Calculated properties

* near-interface Ga_Al in an a-Al2O3/a-InGaZnO4 stack, 0.5 Å into the amorphous Al2O3 from interface 1, at a site bonded to 4 O: hybrid DFT (HSE06) (remark: one site in one model; shallow levels aren't counted) q for E_VBM ≤ E_F ≤ E_CBM in a-InGaZnO4 0.00 e